| crystal | symmetry | system | theory | cell volume per atom [Å3/atom] |
|---|---|---|---|---|
| Ga2AlP2As | P3m1 | ε_[1-100] = +1%, uniaxial | GFN1-xTB (tight binding) | 22 |
| V2FeNi3Ga2 | Pn-3m | - | DFT (PBE) | 12 |